the aqueous cleavage of the Si-O bond of Si(OH)2-O in the ring Si(OH)2O(Si(OH)2O) (a cluster model of strained SiO2) by HF, 3 further explicit waters, etchant at 1 mol/L, associative path; DLPNO-CCSD(T)/CBS//B3LYP-D4 plus ωB97M-V/SMD solvation (remark: this method missed its lab check); Gibbs energy of the reactant complex relative to the separated reactants (25 °C): 15.4 kJ/mol; Gibbs energy of the first transition state relative to the separated reactants (Si-F forms and H transfer, 25 °C): 33.1 kJ/mol; Gibbs energy of the intermediate relative to the separated reactants (adduct, 25 °C): -14.6 kJ/mol; Gibbs energy of the product complex relative to the separated reactants (25 °C): -98.0 kJ/mol
aluminium nitride (P6$_{3}$mc, no. 186), shear displacement of 1/3[$\bar{1}$2$\bar{1}$0] across the (10$\bar{1}$0) slip plane, between atomic planes 1.75 Å apart, under 3% compressive strain along the plane's normal, counting the work against that constant stress; r2SCAN; slip vector length: 3.107 Å
dissociative electron ionisation of an isolated InFBr molecule giving neutral InBr, F⁺ and 2 outgoing electrons; ωB97M-V//ωB97X-D3(BJ) (remark: not checked against measurements); thermochemical threshold energy at 0 K: 20.20 eV
I₂ fault on (0001) in hcp Ru$_{0.833}$Pt$_{0.167}$ solid solution with random site occupancy, without segregation; r2SCAN (remark: rough); expansion normal to the fault: 0.08 Å
Si2N2O (Cmc21), vacancy of O next to a vacancy of Si, charge 0, spin 1, about C1 symmetry, nucleus: N with 2 Si at 1.69 Å, with the most spin; HSE06 (remark: the ground state is unsure); isotropic ¹⁴N hyperfine coupling a: 23.2 MHz; axial ¹⁴N hyperfine coupling b (A∥ = a + 2b): 18.2 MHz; quadrupole coupling eQVzz/h of ¹⁴N: 5.24 MHz; field-gradient asymmetry η: 0.62; net spin on the atom (in its Voronoi cell): 0.782 electrons; net s spin on the atom (in its PAW sphere): 0.026 electrons
gas-phase reaction [GaH2(OiPr)]2 → 2 GaH2(OiPr); a collision-limit estimate on r²SCAN-D4//PBE0-D3(BJ) (remark: not checked against measurements); log10 of an upper bound on the high-pressure rate constant in s⁻¹ (200 °C): -1.0; log10 of an upper bound on the high-pressure rate constant in s⁻¹ (300 °C): 2.8; log10 of an upper bound on the high-pressure rate constant in s⁻¹ (400 °C): 5.4
a-In–Ga–Zn–O with cation ratio In:Ga:Zn = 2:2:1, O atom (bonded to 2 In and 1 Zn at 1.89 to 2.05 Å), defect-free, quenched sample 2; r2SCAN (remark: such values missed their lab check; a learned potential made the glass); quadrupole coupling C_Q of ¹⁷O: 4.83 MHz; field-gradient asymmetry η: 0.30
gas-phase reaction Ru(C2H5)Cp(CO) + B(OH)(OSiH3)2 → RuH(OB(OSiH3)2)(C2H5)Cp(CO), second reactant: a molecular model of boron's hydroxyl; surface modeled: silica; transition-state theory with Eckart tunneling on ωB97M-V//ωB97X-D3(BJ) (remark: not checked against measurements); log10 of the rate constant in cm³ molecule⁻¹ s⁻¹ (100 °C, high-pressure limit): -27.7; log10 of the rate constant in cm³ molecule⁻¹ s⁻¹ (200 °C, high-pressure limit): -25.3; log10 of the rate constant in cm³ molecule⁻¹ s⁻¹ (300 °C, high-pressure limit): -23.7; log10 of the rate constant in cm³ molecule⁻¹ s⁻¹ (400 °C, high-pressure limit): -22.6
Ba-Sn compound BaSn$_{5}$ (P6/mmm, no. 191), r2SCAN structure; PBEsol + Boltzmann transport with a constant mean free path (remark: not checked against measurements); transverse orbital magnetoresistance Δρ/ρ (averaged over three axes, with field times mean free path at 100 T nm): 4.6 %; transverse orbital magnetoresistance Δρ/ρ (averaged over three axes, with field times mean free path at 1000 T nm): 89 %; longitudinal orbital magnetoresistance Δρ/ρ (averaged over three axes, with field times mean free path at 100 T nm): 2.2 %; longitudinal orbital magnetoresistance Δρ/ρ (averaged over three axes, with field times mean free path at 1000 T nm): 23 %
amorphous In-Zn-O with In:Zn = 1:1, O atom (bonded to 2 In and 2 Zn; 2.78 Å from the defect) at an O vacancy (charge 0; the missing O was bonded to 2 In and 3 Zn; nearest metals Zn at 1.7 Å, In at 2.0 Å, Zn at 2.2 Å, Zn at 2.6 Å and In at 2.6 Å); HSE06 on r²SCAN geometries (remark: such values missed their lab check; a learned potential made the glass); quadrupole coupling C_Q of ¹⁷O: -2.40 MHz
low-density a-InGaZnO$_{4}$ (ρ = 5.53 g/cm³), In atom (neighbours O at 2.08, 2.12, 2.15, 2.15, 2.30 and 2.40 Å; nearest metal In at 3.16 Å; 4.42 Å from the defect) at an O vacancy (charge +1; the missing O was bonded to 2 Ga and 3 Zn; nearest metals Ga at 1.6 Å, Zn at 2.3 Å, Zn at 2.4 Å, Ga at 2.4 Å and Zn at 2.4 Å); HSE06 on r²SCAN geometries (remark: a learned potential made the glass; this form is never the stable one in HSE06); net s spin on the atom (in its PAW sphere): 0.003 electrons; net p spin on the atom (in its PAW sphere): 0.002 electrons; net d spin on the atom (in its PAW sphere): 0.001 electrons
an isolated pair of neutral Sr and Sb atoms, lowest electronic state found, classical scattering by the repulsive part of the potential, by centre-of-mass energy; scalar-relativistic CCSD(T) (remark: not checked against measurements); momentum-transfer cross section (at 100 eV): 5.59 Å²; momentum-transfer cross section (at 300 eV): 3.40 Å²; momentum-transfer cross section (at 1000 eV): 1.86 Å²; momentum-transfer cross section (at 3000 eV): 0.979 Å²